When a shorted MIM capacitor with Ni(001) electrodes and a tetragonal (P42/nmc) Hf0.5Zr0.5O2(100) dielectric (8 cation planes thick, ordered alloy, clamped to the polar phase's lattice, pseudocubic indices, fourfold axis in the plane along the polar phase's long axis, fcc Ni strained to fit the film, abrupt single-domain model) is calculated with r2SCAN+rVV10 (remark: not checked against measurements), the electrode ε2 (lower principal value, matched to film, tensile +) is -3.2 % and the algebraically larger principal strain of the electrode made commensurate with the film (compression negative) is 0.8 %.

When a polar o-phase (Pca21) HfO2 (111) layer between two grounded Au (111) contacts (monodomain ferroelectric 6 cation layers thick, fcc Au strained to be commensurate with it, sharp interfaces, zero of polarization at cubic fluorite) is calculated with r2SCAN+rVV10 (remark: not checked against measurements), the electrode ε2 (lower principal value, matched to film, tensile +) is -7.7 % and the algebraically larger principal strain of the electrode made commensurate with the film (compression negative) is -5.2 %.

When a wurtzite Ga0.67Sc0.33N(0001) capacitor with short-circuited Cu(111) electrodes (MFM stack with abrupt interfaces, single-domain FE of 8 cation layers, lower-fraction cation in ordered zigzag chains, FCC copper strained to the FE lattice) is calculated with r2SCAN+rVV10 (remark: not checked against measurements), the electrode ε2 (lower principal value, matched to film, tensile +) is -1.8 % and the algebraically larger principal strain of the electrode made commensurate with the film (compression negative) is -1.8 %.